First-principles data

We ran AM05 on a neutral Sb-on-In antisite (next to 3 P and 1 Sb) in In5P2AsSb2 (Cm) (30-atom cell, from the pure elements) (remark: doubtful: it includes the strain energy of another functional's geometry) and found that its ΔEf is 1.47 eV. When Tl3AsSeS2 (Cm) is calculated with PET-MAD-S 1.6 (machine-learned potential), the mean atomic volume is 28.6 Å3/atom. When ordered GaP0.25As0.5Sb0.25 (Cm) is calculated with PBE, the lowest zone-center optical phonon frequency (negative if imaginary) is 50.95 cm^-1. We ran r²SCAN on C15 HfZn2 (remark: doubtful: the average over energy may be far from the value at the Fermi level itself, and can even change the other way) and found that its DOS within ~0.4 eV of EF is 0.851 states/eV per atom. We ran PBE+D3(BJ) on ordered Sn0.2Si0.8C (I-4m2) and found that its calculated largest gap near EF is 1.123 eV and its calculated energy gap between occupied and unoccupied states is 1.123 eV. We ran PBE on the (010) surface of monoclinic Cu2GeS3 (Cc) (11.3 Å film) and found that its avg. NN distance rNN is 2.257 Å, its height difference between the highest and lowest nuclei in the film is 9.861 Å and its shortest interatomic distance d_min is 2.210 Å. We ran PBEsol on a neutral Cd antisite on the Mg site (next to 5 S and 1 Se) in Mg3Cd3S4Se2 (Cm) (36-atom cell, from the pure elements) and found that its ΔEf is 1.81 eV. We ran AM05 on an Au-for-Cd substitution (site 3 of 4) in Cd6SSe5 (R3) (1 in 12) (remark: doubtful: it includes the strain energy of another functional's geometry) and found that its ΔE_sub is 2.07 eV.